DFT results

According to HSE06 (relaxed in HSE06), interstitial O in amorphous InGaZnO4 of low density (4.75 g/cm³) (at a site where it rests at charge 0 as a peroxide ion, with O bonded to Zn at 1.96 Å, Ga at 2.13 Å, and O bonded to Zn at 2.02 Å, In at 2.16 Å, Fermi level at the conduction band minimum, against ½O2) (remark: a learned potential made the glass; not checked against measurements, and a related check on crystals missed; one site in one model) has a defect formation energy E^f[X^q] for q = 0 of 0.87 eV, a defect formation energy E^f[X^q] for q = -1 of -0.21 eV and a defect formation energy E^f[X^q] for q = -2 of -1.07 eV. According to optB88-vdW//r2SCAN+rVV10, the reaction Ru(tmm)(CO)3 → Ru(tmm)(CO)2* + CO (Ru(tmm)(CO)3 = tricarbonyl(trimethylenemethane)ruthenium) at a full inhibitor layer of acetic acid (bound by AcOH + OH* → C2H3O2* + H2O; 5.6 per nm²), less one molecule per cell, on Cu2O(100) with 5.6 bridging OH per 100 Å² (model for the native oxide on copper) (in-plane cell area 1.43 nm²) (remark: not checked against measurements) has an apparent barrier (transition state vs. separated reactants) of 1.62 eV, a barrier height measured from the adsorbed state of 2.48 eV, a transition-state energy difference between the inhibited and uninhibited surfaces (inhibited − uninhibited, each at its best site) of 0.96 eV, an adsorbed-product state energy with respect to the isolated reactants of 1.53 eV and a reaction energy to the fully separated products, referenced to the separated reactants of 1.45 eV. At the r2SCAN+rVV10 level, wurtzite Ga0.75Sc0.25N alloyed with Al at 50% of the cation sites (zero external stress, random alloy modelled by one Al24Sc12Ga12N48 SQS, no domain walls) (remark: this method missed its lab check) shows a d33 of 12.3 pm/V, a d31 of -4.7 pm/V, a d15 of -2.9 pm/V and an effective d33,f of a film clamped by its substrate, along c of 7.75 pm/V. At the ωB97M-V/SMD//B3LYP-D4 level, the second intermediate in the aqueous cleavage of the Si-N bond of Si(CH3)(NH2)2-NHSiH3 (a cluster model of SiCN) by water (helped by H3PO4) (3 further explicit waters, etchant at 1 mol/L, associative path; at this point: adduct) shows a Wiberg bond order (WBO) of the silicon–nitrogen bond to the leaving group of 0.75, a net atomic charge of the silicon centre from intrinsic atomic orbitals of 1.67 e, a partial charge on the leaving nitrogen from intrinsic atomic orbital analysis of -1.16 e and a Wiberg index of the Si–O bond just formed of 0.73. According to B2GP-PLYP-D3(BJ)//ωB97X-D3(BJ), the gas-phase DEA reaction TaClBr + e⁻ → TaBr⁻ + Cl (remark: not checked against measurements; includes a large, rough spin-orbit shift; a ground state's spin is unsure) has an Eth (thermochemical, 0 K) of 3.88 eV. According to scalar-relativistic r2SCAN, the molybdenum–iridium neutral-atom pair in isolation (most stable electronic state found within the spin-unrestricted approach) has a net number of unpaired electrons at 1.6 Å of 3, a net number of unpaired electrons at 1.8 Å of 3 and a net number of unpaired electrons at 2 Å of 3. According to RPBE//r2SCAN+rVV10, Mo(C6H6)2 adsorbed on clean TiSi2(001) with the C54 structure (in-plane cell area 1.57 nm²) (remark: not checked against measurements; a lower, reacted state exists; a structure isn't fully relaxed; the slab has a lower form) has a molecular adsorption energy (negative if bound) of 0.23 eV. At the optB88-vdW//rev-vdW-DF2 level, the reaction Rh(MeCp)* + H* → Rh* + MeCpH* on Rh(211) (MeCpH: 1-methylcyclopentadiene) (remark: this method puts whole depositions too far uphill) shows a reaction energy with each species adsorbed separately of 0.29 eV. At the RPBE//r2SCAN+rVV10 level, the reaction H(surface) + HBr(g) → Br(surface) + H2(g) on Si0.5Ge0.5(100)-(2×1), with one H on each dimer atom, after replacing 1.6 H per nm² by Br (1.23 nm² slab cell) (remark: r2SCAN+rVV10 missed its lab check on metals; one random arrangement of the alloy) shows a mean differential reaction energy over the range from zero to this coverage of -0.70 eV and an average ΔE of reaction over the coverage range from 0.8 per nm² to the present coverage of -0.71 eV. According to ωB97X-D3(BJ), the reactant complex of the gas-phase protolysis CuCl + CH3CH(CH3)OH → Cu(CH3CH(CH3)O) + HCl (in the singlet electronic state) has a length of the Cu–Cl bond that is cleaved in the reaction of 2.09 Å, a bond order (Mayer) of the Cu–Cl bond broken on going from reactants to products of 0.97, a length of the H–O bond that is cleaved in the reaction of 0.97 Å, a bond order (Mayer) of the H–O bond broken on going from reactants to products of 0.95, a d(Cu–O) for the bond formed by the reaction of 1.96 Å and a MBO(Cu–O) for the bond formed during the reaction of 0.37. At the ωB97M-V without VV10//ωB97X-D3(BJ) level, gaseous CoF2 (name: cobalt difluoride) (remark: not checked against measurements) shows an isotropic static electronic polarizability of 3.31 Å^3. According to detailed balance with unit sticking on optB88-vdW//rev-vdW-DF2, BH2Cl adsorbed on Ru(0001) (remark: the same calculation in rev-vdW-DF2 missed its lab check on binding energies) has a log₁₀ of the desorption rate coefficient in s⁻¹ at 200 °C of -8.5, a log₁₀ of the desorption rate coefficient in s⁻¹ at 300 °C of -4.0 and a log₁₀ of the desorption rate coefficient in s⁻¹ at 400 °C of -0.9. At the optB88-vdW//r2SCAN+rVV10 level, the reaction O-H* + MoO2Cl2 → O-MoO2Cl* + HCl at a full inhibitor layer of acetylacetone (enol) (bound by Hacac + OH* → C5H7O2* + H2O; 3.3 per nm²), less one molecule per cell, on amorphous HfO2 with 6.7 OH per nm² (1.19 nm² cell) (remark: not checked against measurements; one patch of a glass that a learned potential made) shows a reaction energy to the fully separated products, referenced to the separated reactants of -0.31 eV. According to r2SCAN with semicore states, an O atom (bonded to 2 In and 1 Ga at 1.88 to 2.14 Å) in a-InGaO (In:Ga = 1:1) (non-defective cell, melt-quench realization 3) (remark: such values missed their lab check; a learned potential made the glass) has a ¹⁷O quadrupolar coupling constant C_Q of 5.66 MHz. At the r2SCAN on HSE06 geometries level, a substitutional Ti impurity at the Si site in beta-trisilicon tetranitride in P6_3/m (charge -1, spin 1/2, about Cs symmetry, nucleus: Si with 4 N at 1.68 to 1.76 Å, 3.0 Å from the atom with the most spin, mean of 2 alike) (remark: the isotropic part lacks core polarization) shows an isotropic ²⁹Si hyperfine parameter A_iso of -20.3 MHz and an axial spin-dipolar term b of the ²⁹Si A-tensor (A∥ = a_iso + 2b) of 0.62 MHz. At the PBEsol ΔSCF on r2SCAN+rVV10 geometries level, a Si atom (bonded to 3 C and Cl) of intact adsorbed SiMe3Cl on bare Mo(110) (coverage 0.89 per nm²) (remark: not checked against measurements; at best metastable, as a reacted form is lower) shows a Si 2p3/2 core-level shift relative to Si bonded to 3 C and Cl in gas-phase SiMe3Cl (adsorbate-free surface's work function added) of -0.76 eV.